Simulation summary

r2SCAN+U run on Cr3F7 [C2/m] finished: largest atomic moment = 2.92 μB, magnetisation = 0.00 T, lead of parallel spins over the best other order = -71.4 meV per magnetic atom
r²SCAN run on orthorhombic Li4Mn2AgAs3 [Pmm2, no. 25] finished: largest atomic moment = 4.05 μB, magnetisation = 0.00 T, lead of parallel spins over the best other order = -401 meV per magnetic atom
r²SCAN run on monoclinic Co2ZnAl4 [C2/m, no. 12] finished: largest atomic moment = 0.22 μB, magnetisation = 0.04 T, size of the spin polarisation at Fermi level = 59 %, lead of parallel spins over the best other order = 5 meV per magnetic atom
r²SCAN run on trigonal Ce2Mg3Al7C8 [P3m1, no. 156] finished: largest atomic moment = 0.47 μB, magnetisation = 0.05 T, size of the spin polarisation at Fermi level = 52 %
r²SCAN run on tetragonal Sr4IrO7 [P-421m, no. 113] finished: largest atomic moment = 1.14 μB, magnetisation = 0.00 T, lead of parallel spins over the best other order = -14.6 meV per magnetic atom
r²SCAN run on rhombohedral Cs2LiCo3F12 [R-3m, no. 166] finished: largest atomic moment = 3.03 μB
r2SCAN+U run on orthorhombic Bi2CoO5 [Cmc21, no. 36] finished: largest atomic moment = 2.87 μB, magnetisation = 0.00 T, lead of parallel spins over the best other order = -266 meV per magnetic atom
r²SCAN run on hexagonal Mn2Ni2GeAs [P-6m2, no. 187] finished: largest atomic moment = 3.79 μB, magnetisation = 0.00 T, size of the spin polarisation at Fermi level = 0.0 %, lead of parallel spins over the best other order = -37 meV per magnetic atom
r²SCAN run on monoclinic CaFeON [C2, no. 5] finished: largest atomic moment = 3.35 μB, magnetisation = 0.00 T, lead of parallel spins over the best other order = -430.8 meV per magnetic atom
r2SCAN+U run on rhombohedral CrVO3 [R3c, no. 161] (remark: the magnetic order is undecided) finished: largest atomic moment = 2.39 μB, magnetisation = 0.00 T, lead of parallel spins over the best other order = -29 meV per magnetic atom
r2SCAN+U run on tetragonal MnSbO4 [I41md, no. 109] (remark: the magnetic order is undecided) finished: largest atomic moment = 3.40 μB, magnetisation = 0.71 T, size of the spin polarisation at Fermi level = 100 %, lead of parallel spins over the best other order = 2 meV per magnetic atom
r²SCAN run on monoclinic MnFeCo3 [P2/m, no. 10] finished: largest atomic moment = 3.38 μB, magnetisation = 2.36 T, size of the spin polarisation at Fermi level = 7 %, lead of parallel spins over the best other order = 146 meV per magnetic atom
r2SCAN+U run on tetragonal Sr2NiRhO6 [I4/m, no. 87] finished: largest atomic moment = 1.69 μB
r2SCAN+U run on FeCrO4 [Cmmm] finished: largest atomic moment = 3.84 μB, magnetisation = 0.00 T, size of the spin polarisation at Fermi level = 0.0 %, lead of parallel spins over the best other order = -33 meV per magnetic atom
r2SCAN+U run on tetragonal MnPtO4 [I41md, no. 109] finished: largest atomic moment = 2.54 μB, magnetisation = 0.00 T, lead of parallel spins over the best other order = -18 meV per magnetic atom
r²SCAN run on YCoN2 [P4/mmm] (remark: the magnetic order is undecided) finished: largest atomic moment = 1.49 μB, magnetisation = 0.00 T, size of the spin polarisation at Fermi level = 0.0 %, lead of parallel spins over the best other order = -1.4 meV per magnetic atom
r²SCAN run on MnNi3 [P63/mmc] finished: largest atomic moment = 3.52 μB, magnetisation = 1.43 T, size of the spin polarisation at Fermi level = 43 %, lead of parallel spins over the best other order = 87 meV per magnetic atom; vs experiment: MnNi3 (L1_2, Pm-3m): saturation magnetisation 1 T; MnNi3 (Pm-3m): ordered moment 3.2 μB (for Mn, ordered alloy)
r²SCAN run on U3ON2 [C2/m] finished: largest atomic moment = 1.65 μB, lead of parallel spins over the best other order = -24 meV per magnetic atom
GGA-PBE run on monoclinic MnScO3 [P21/c, no. 14] finished: largest atomic moment = 3.02 μB, magnetisation = 0.00 T, lead of parallel spins over the best other order = -56 meV per magnetic atom; vs experiment: MnScO3 (hexagonal YMnO3 type, P63cm): ordered moment 4 μB (for Mn, approximate, neutron diffraction)
r²SCAN run on cubic inverse Heusler Mn2RhGa finished: largest atomic moment = 3.85 μB, magnetisation = 0.14 T, size of the spin polarisation at Fermi level = 4 %, lead of parallel spins over the best other order = -30 meV per magnetic atom
HSE06+D3 run on rhombohedral Mn2CrHf2N5 [R3m, no. 160] finished: largest atomic moment = 3.77 μB, magnetisation = 0.00 T, lead of parallel spins over the best other order = -239 meV per magnetic atom
r2SCAN+U run on FrFeF4 [Pmma] finished: largest atomic moment = 4.02 μB, magnetisation = 0.00 T, lead of parallel spins over the best other order = -98 meV per magnetic atom
r²SCAN run on tetragonal CaFeMo2O8 [I-4, no. 82] finished: largest atomic moment = 3.57 μB, magnetisation = 0.00 T, lead of parallel spins over the best other order = -3 meV per magnetic atom
r²SCAN run on BaFeAlH6 [P312] finished: largest atomic moment = 0.52 μB, magnetisation = 0.00 T, size of the spin polarisation at Fermi level = 0.0 %, lead of parallel spins over the best other order = -7 meV per magnetic atom